Calculated properties

tetragonal Mn2FeS3 [P4/nmm, no. 129]; r²SCAN; rigidity modulus: 38 GPa; E: 95 GPa